Calculated properties

With PBEsol, we obtain for an Al2PAs(11-20) slab [P3m1] (9.9 Å thick layer) an E_vac − E_VBM of 5.59 eV.

Calculations on the (001) surface of NaH [Fm-3m] (12.0 Å film) with r2SCAN yield an E_vac − E_VBM of 4.41 eV.